Al2O3-covered GaN(0001), O vacancy with added 2 F (charge 0; 0.7 Å into the amorphous Al2O3 from the interface at the Ga face (0001) of GaN; nearest its centre are F at 0.9 Å, F at 1.4 Å and Ga at 1.8 Å) in a stack by PBEsol on HSE06 geometries (remark: atoms' shifts narrowly missed their lab check; one small model of the interface; the glass has partly ordered) -> initial-state N 1s binding-energy shift caused by the defect (one atom 4.0 Å from the defect's centre) -0.08 eV
amorphous HfO2 sandwiched between TaN(001) electrodes with 4.8 additional O atoms/nm², interstitial H (1.8 Å into the amorphous HfO2 from the electrode's outer plane; nearest its centre are H at 0.0 Å, Ta at 1.8 Å and Hf at 2.0 Å) in a stack by PBEsol on r²SCAN geometries (remark: atoms' shifts narrowly missed their lab check; one small model of the interface; the stack has a lower, rebuilt form) -> initial-state N 1s binding-energy shift caused by the defect (one atom 3.6 Å from the defect's centre) -0.08 eV, initial-state O 1s binding-energy shift caused by the defect (one atom 3.6 Å from the defect's centre, the lower in value of 2 sorts there) -0.25 eV, initial-state O 1s binding-energy shift caused by the defect (mean over 2 atoms 3.6 Å from the defect's centre, the higher in value of 2 sorts there) -0.11 eV
Si3N4 on Si(111), N vacancy (charge 0; spin moment 1 μB; 4.2 Å into the amorphous Si3N4 from the interface; nearest its centre are Si at 1.3 Å, Si at 1.7 Å and N at 2.4 Å) in a stack by PBEsol on HSE06 geometries (remark: atoms' shifts narrowly missed their lab check; one small model of the interface; atoms move off their sites) -> initial-state N 1s binding-energy shift caused by the defect (one atom 2.9 Å from the defect's centre) -0.18 eV, initial-state Si 2p binding-energy shift caused by the defect (one atom 3.1 Å from the defect's centre, the lower in value of 2 sorts there) -0.49 eV, initial-state Si 2p binding-energy shift caused by the defect (one atom 3.1 Å from the defect's centre, the higher in value of 2 sorts there) -0.10 eV, initial-state N 1s binding-energy shift caused by the defect (one atom 3.2 Å from the defect's centre, the lower in value of 2 sorts there) -1.98 eV, initial-state N 1s binding-energy shift caused by the defect (one atom 3.2 Å from the defect's centre, the higher in value of 2 sorts there) -0.19 eV, initial-state N 1s binding-energy shift caused by the defect (one atom 3.3 Å from the defect's centre) -0.06 eV
MIM structure with a monoclinic HfO2(010) dielectric, TiN(001) electrodes and 7.5 × 10¹⁴ cm⁻² of excess O, interstitial O (0.3 Å into the electrode from the electrode's outer plane; nearest its centre are O at 0.0 Å, Ti at 2.0 Å and Ti at 2.1 Å) in a stack by PBEsol on r²SCAN geometries (remark: atoms' shifts narrowly missed their lab check; one small model of the interface; includes a wider rearrangement of the stack; atoms move off their sites) -> initial-state N 1s binding-energy shift caused by the defect (one atom 2.7 Å from the defect's centre) 0.14 eV, initial-state N 1s binding-energy shift caused by the defect (one atom 2.8 Å from the defect's centre, the lower in value of 2 sorts there) 0.00 eV, initial-state N 1s binding-energy shift caused by the defect (mean over 2 atoms 2.8 Å from the defect's centre, the higher in value of 2 sorts there) 0.14 eV, initial-state O 1s binding-energy shift caused by the defect (one atom 3.0 Å from the defect's centre) 0.20 eV, initial-state N 1s binding-energy shift caused by the defect (one atom 3.1 Å from the defect's centre, the lower in value of 2 sorts there) -0.24 eV, initial-state N 1s binding-energy shift caused by the defect (one atom 3.1 Å from the defect's centre, the higher in value of 2 sorts there) -0.10 eV
Si3N4/GaN (polar faces), N dangling bond (backed by three Ga) (charge -1; 0.8 Å into the GaN from the interface at the N face (000-1) of GaN; nearest its centre are N at 0.0 Å, Ga at 1.8 Å and Ga at 1.9 Å) in a stack by PBEsol on HSE06 geometries (remark: atoms' shifts narrowly missed their lab check; one small model of the interface) -> initial-state N 1s binding-energy shift caused by the defect (one atom 3.2 Å from the defect's centre, the 3rd highest in value of 3 sorts there) -0.58 eV, initial-state N 1s binding-energy shift caused by the defect (mean over 4 atoms 3.2 Å from the defect's centre, the 2nd highest in value of 3 sorts there) -0.45 eV, initial-state N 1s binding-energy shift caused by the defect (one atom 3.2 Å from the defect's centre, the highest in value of 3 sorts there) -0.40 eV, initial-state N 1s binding-energy shift caused by the defect (one atom 3.4 Å from the defect's centre) -0.52 eV
Si3N4/Al0.25Ga0.75N (polar faces), interstitial H (charge +1; 3.9 Å into the Al0.25Ga0.75N from the interface at the metal face (0001) of Al0.25Ga0.75N; nearest its centre are H at 0.0 Å, N at 1.0 Å and Ga at 2.0 Å) in a stack by PBEsol on HSE06 geometries (remark: atoms' shifts narrowly missed their lab check; one small model of the interface) -> initial-state N 1s binding-energy shift caused by the defect (one atom 2.7 Å from the defect's centre) 0.42 eV, initial-state N 1s binding-energy shift caused by the defect (one atom 2.8 Å from the defect's centre) 0.72 eV, initial-state Ga 2p binding-energy shift caused by the defect (one atom 3.0 Å from the defect's centre) 0.42 eV, initial-state N 1s binding-energy shift caused by the defect (one atom 3.1 Å from the defect's centre) 0.38 eV, initial-state N 1s binding-energy shift caused by the defect (one atom 3.2 Å from the defect's centre) 0.71 eV, initial-state Ga 2p binding-energy shift caused by the defect (one atom 3.2 Å from the defect's centre) 0.41 eV
pseudomorphic Al0.25Ga0.75N on GaN(0001), interstitial H (charge +1; 5.3 Å into the Al0.25Ga0.75N from the interface at the Ga face (0001) of GaN; nearest its centre are H at 0.0 Å, N at 1.0 Å and Al at 2.0 Å) in a stack by PBEsol on HSE06 geometries (remark: atoms' shifts narrowly missed their lab check; one small model of the interface; the alloy is an ordered stand-in) -> initial-state N 1s binding-energy shift caused by the defect (one atom 1.0 Å from the defect's centre) 0.85 eV, initial-state Al 2p binding-energy shift caused by the defect (one atom 2.0 Å from the defect's centre) 0.94 eV, initial-state Ga 2p binding-energy shift caused by the defect (mean over 3 atoms 2.4 Å from the defect's centre) 0.30 eV, initial-state N 1s binding-energy shift caused by the defect (mean over 3 atoms 2.6 Å from the defect's centre) 0.40 eV, initial-state N 1s binding-energy shift caused by the defect (mean over 6 atoms 3.3 Å from the defect's centre) 0.29 eV, initial-state Ga 2p binding-energy shift caused by the defect (mean over 2 atoms 3.4 Å from the defect's centre) 0.28 eV